Simulation summary

compound	space group	case	method	result
InN₂Sc	R3̄m, no. 166	[11̄00] axis strained uniaxially by +1.5%	DFT (PBE)	hole mass (harmonic mean over directions) 0.421 m_e; energy relative to the unstrained cell 2.370 meV/atom; uniaxial stress, positive in tension 4.230 GPa
LiO₆RbTa₂	Pmm2, no. 25	-	DFT (PBEsol)	mean electron effective mass 0.46 electron masses